{"compound": "GeTe2", "space_group": "Fdd2", "system": "-3% biaxial strain in the (001) plane", "method": "PET-OMat-S+D3(BJ) (machine-learned potential)", "lowest q = 0 optical phonon frequency ν_opt (minus sign if imaginary) [cm^-1]": 16.01}
{"compound": "Li2SnBr6", "space_group": "R-3, No. 148", "system": "at 4 GPa", "method": "HSE06+D3", "ρ [g/cm³]": 4.904, "mean nearest-neighbour distance [Å]": 2.591, "average nearest-neighbor distance at the 3-coordinate Li site [Å]": 2.611}
{"compound": "InAl2As2Sb", "space_group": "Imm2, No. 44", "method": "PBEsol", "highest Gamma-point phonon wavenumber of the calculated cell [cm^-1]": 347.8}
{"compound": "TaW4", "space_group": "R-3m, No. 166", "system": "-1% biaxial strain in the (11-20) plane", "method": "PET-OMAD-S (machine-learned potential)", "total energy per atom referenced to zero strain [meV per atom]": 4.322, "average in-plane normal stress (+ tensile, − compressive) [GPa]": -4.392}
{"compound": "Sc2ZrAlC", "space_group": "P4/mmm, No. 123", "method": "MACE-MPA-0 (machine-learned potential)", "elastic stiffness c44 [GPa]": 84.24, "Poisson's ratio (Voigt–Reuss–Hill average)": 0.192, "longitudinal wave velocity of the polycrystalline aggregate [km/s]": 7.286, "transverse wave speed cT in a polycrystalline solid [km/s]": 4.497, "Debye temperature from elastic wave velocities [K]": 561.9}
{"compound": "PdNiO2", "space_group": "R-3m, No. 166", "system": "+0.5% biaxial strain in the (0001) plane", "method": "MACE-MPA-0 (machine-learned potential)", "lowest q = 0 optical phonon frequency ν_opt (minus sign if imaginary) [cm^-1]": 110.7}
{"compound": "Cu2HgTiSSe3", "space_group": "Cm", "system": "+4.5% shear strain between [001] and [010]", "method": "PBEsol", "remark": "without LO-TO splitting", "highest phonon wavenumber at q = 0 (without LO–TO splitting) [cm^-1]": 393}
{"compound": "MgCd5S4Te2", "space_group": "Cm, No. 8", "method": "SevenNet-0 (machine-learned potential)", "volume per atom [Å^3/atom]": 28.7}
{"compound": "BeZnCd2S4", "space_group": "P-42m, No. 111", "method": "SevenNet-0 (machine-learned potential)", "Debye temperature from elastic wave velocities [K]": 295.9}
{"compound": "Y2IrSi", "space_group": "Amm2, No. 38", "system": "+2% uniaxial strain along [001]", "method": "r2SCAN", "lowest q = 0 optical phonon frequency ν_opt (minus sign if imaginary) [cm^-1]": 93.18}
{"compound": "Sn4Zn2S3Se3", "space_group": "P3m1, No. 156", "method": "r2SCAN+SOC", "remark": "doubtful: the gap is so narrow that the bands may be inverted", "electron band mass [mₑ]": 1.03}
{"compound": "Li2Cu", "space_group": "I4/mmm, No. 139", "method": "r2SCAN", "volume per atom [Å^3/atom]": 14.5}
{"compound": "In5GaAs3PSb2", "space_group": "P1, No. 1", "method": "HSE06", "calculated direct band gap [eV]": 0.322}
{"compound": "NiSi2 (nickel disilicide)", "space_group": "Pnnm, No. 58", "method": "TM", "E_form [eV per atom]": -0.31, "measured": "NiSi2 (Fm-3m): formation enthalpy = -92.9 kJ/mol (298 K)"}
{"compound": "ScTiIrGa", "space_group": "P4mm", "method": "HSE06", "bulk elastic modulus [GPa]": 139}
{"compound": "TaGa2Al", "space_group": "I4/mmm, No. 139", "method": "r2SCAN", "calculated bandgap energy [eV]": 0.00}